{"compound": "Zr2TiN3", "space_group": "I4/mmm", "method": "DFT-PBE", "DOS within ~0.2 eV of E_F [states/eV per atom]": 0.377}
{"compound": "niobium (Nb)", "system": "(111) face, 13.2 Å slab", "method": "DFT-PBE", "DOS within ~0.2 eV of E_F [states/eV per atom]": 1.250}
{"compound": "orthorhombic dicobalt germanide (Co2Ge)", "space_group": "No. 62", "system": "(010) face, 3.8 Å slab", "method": "DFT-PBEsol", "DOS within ~0.2 eV of E_F [states/eV per atom]": 0.950, "spin polarisation near the Fermi level [%]": -53.51, "maximum local spin moment [μ_B]": 1.516}
{"compound": "beta-Sn", "space_group": "I41/amd", "system": "(100) surface, 17.5 Å film", "method": "optB86b-vdW", "DOS within ~0.2 eV of E_F [states/eV per atom]": 0.529}
{"compound": "tetragonal Ru-Al compound Ru2Al3 (001)", "space_group": "No. 139", "system": "14.3 Å slab", "method": "DFT-PBE", "remark": "doubtful", "DOS within ~0.2 eV of E_F [states/eV per atom]": 0.210}
{"compound": "niobium tungsten silicide (NbWSi4)", "system": "thin film exposing the (100) face, approximately 8 Å in thickness, {001}-oriented in the parent tetragonal frame, arsenic in place of the outermost silicon", "method": "DFT-r2SCAN", "DOS within ~0.2 eV of E_F [states/eV per atom]": 0.464}
{"compound": "TaGe2", "space_group": "P6222", "system": "(0001) surface, 6.7 Å film", "method": "DFT-r2SCAN", "DOS within ~0.2 eV of E_F [states/eV per atom]": 0.891}
{"compound": "trigonal hafnium zirconium titanium nitride (HfZrTiN3)", "space_group": "No. 156", "system": "(11-20) face, 4.7 Å slab", "method": "DFT-PBEsol", "DOS within ~0.2 eV of E_F [states/eV per atom]": 0.617}
{"compound": "FeB4", "space_group": "Pnnm", "system": "(010) surface, 10.5 Å film", "method": "r²SCAN+rVV10", "remark": "doubtful", "DOS within ~0.2 eV of E_F [states/eV per atom]": 0.237}
{"compound": "platinum (Pt)", "method": "WC", "DOS within ~0.2 eV of E_F [states/eV per atom]": 1.797, "mean magnitude of the group velocity on the Fermi surface [10⁵ m/s]": 4.316}
{"compound": "orthorhombic titanium nickel germanide (TiNiGe2)", "space_group": "No. 31", "method": "DFT-r2SCAN", "DOS within ~0.2 eV of E_F [states/eV per atom]": 0.439}
{"compound": "orthorhombic nickel germanide (001)", "system": "5.8 Å slab", "method": "DFT-PBEsol", "DOS within ~0.2 eV of E_F [states/eV per atom]": 0.573}
{"compound": "orthorhombic platinum gallium antimonide (Pt2GaSb)", "space_group": "No. 31", "system": "(100) face, 7.6 Å slab", "method": "WC", "DOS within ~0.2 eV of E_F [states/eV per atom]": 0.387}
{"compound": "hexagonal Ni-Fe compound NiFe", "space_group": "No. 187", "method": "DFT-PBE", "DOS within ~0.2 eV of E_F [states/eV per atom]": 0.809, "mean magnitude of the group velocity on the Fermi surface [10⁵ m/s]": 3.453, "spin polarisation near the Fermi level [%]": -53.84, "maximum local spin moment [μ_B]": 2.444, "expt.": "Fe0.5Ni0.5 (alloy, Fm-3m): ordered moment 2.54 μB (single crystal, for Fe, 300 K, disordered, neutron scattering)"}
{"compound": "L12 Fe3Pd", "method": "WC", "DOS within ~0.2 eV of E_F [states/eV per atom]": 1.156, "mean magnitude of the group velocity on the Fermi surface [10⁵ m/s]": 3.039, "spin polarisation near the Fermi level [%]": -71.95, "maximum local spin moment [μ_B]": 2.760}
{"compound": "indium monotelluride (InTe)", "system": "thin film exposing the (001) face, approx. thickness 9 Å, Cd instead of the outermost In", "method": "DFT-PBE", "DOS within ~0.2 eV of E_F [states/eV per atom]": 0.396}
{"compound": "monoclinic W-Mo compound W2Mo3 (100)", "space_group": "No. 12", "system": "12.9 Å slab", "method": "DFT-r2SCAN", "DOS within ~0.2 eV of E_F [states/eV per atom]": 0.691}
{"compound": "rhombohedral Mg-Ag compound MgAg", "space_group": "No. 166", "method": "DFT-PBEsol", "DOS within ~0.2 eV of E_F [states/eV per atom]": 0.315, "mean magnitude of the group velocity on the Fermi surface [10⁵ m/s]": 11.24, "Voigt–Reuss–Hill shear modulus [GPa]": 21.58, "Young's modulus (Voigt–Reuss–Hill average) [GPa]": 58.67, "c11 [GPa]": 113.1, "c12 [GPa]": 50.16}
{"compound": "Ru2PtNi", "space_group": "Pmmm", "system": "(110) surface, 6.5 Å film", "method": "optB86b-vdW", "DOS within ~0.2 eV of E_F [states/eV per atom]": 1.528}
{"compound": "monoclinic Fe-Co-Pt compound FeCo2Pt3 (010)", "space_group": "No. 12", "system": "7.6 Å slab", "method": "WC", "DOS within ~0.2 eV of E_F [states/eV per atom]": 1.201, "spin polarisation near the Fermi level [%]": -60.27, "maximum local spin moment [μ_B]": 3.284}
{"compound": "cubic Ti-Nb-Ru compound TiNbRu2 (110)", "space_group": "No. 225", "system": "8.8 Å slab", "method": "DFT-PBE", "remark": "doubtful", "DOS within ~0.2 eV of E_F [states/eV per atom]": 0.744}
{"compound": "orthorhombic Ga-Al compound Ga2Al3", "space_group": "No. 71", "method": "DFT-PBEsol", "DOS within ~0.2 eV of E_F [states/eV per atom]": 0.390}
{"compound": "orthorhombic TiAsTe (100)", "space_group": "No. 71", "system": "7.1 Å slab", "method": "DFT-PBEsol", "remark": "doubtful", "DOS within ~0.2 eV of E_F [states/eV per atom]": 0.510}
{"compound": "CsCl-type VMn (110)", "system": "9.9 Å slab", "method": "LDA (VWN)", "remark": "doubtful", "DOS within ~0.2 eV of E_F [states/eV per atom]": 0.878}